Computed values

crystal  symmetry  system  observed  theory  electron effective mass [mₑ]
CdZnSn₂O₆  R3  -  -  PBE+D3(BJ)  0.17
MgLaYO₄  I4mm  lattice parameters set to MgLaScO₄ values  -  LDA  0.51
19H-SiC  P3m1  +3% uniaxial strain parallel to [0001]  unstrained SiC (α, wurtzite, P63mc): electron mass 0.6 m_e  GGA-PBEsol  0.41
Mg₄Zn₄S₅Se₃  R3m  (0001)-plane biaxial strain: -3%  -  mBJ  0.29